DFT results

- Pt5Cu (P4/mmm): DFT-HSE06 (remark: doubtful: it includes the strain energy of another functional's geometry) E_f -0.06 eV atom⁻¹
- tetragonal LuZnGa3 intermetallic (I4mm), fixed LaZnGa3 cell: AM05 average DOS within approximately ±0.2 eV of the Fermi level 0.282 states/eV per atom